Computed values

We ran r2SCAN meta-GGA on the (100) surface of Ag2Cu3 (P4/mmm) (4.2 Å film) and found that its surface energy is 1.4 J/m2.
We ran r2SCAN meta-GGA on K2Fr4ICl5 (P-3m1) and found that its mean electron mass is 0.43 m_e.